Q: What does PBEsol give for InAu<sub>4</sub>Ag [P-6m2]?
A: The cell volume per atom is 17.9 Å³/atom.